Simulation summary

Nb2TaVGe4Sb4 [I4mm] | PET-OMat-S (machine-learned potential) | volume: 19.1 Å³ per atom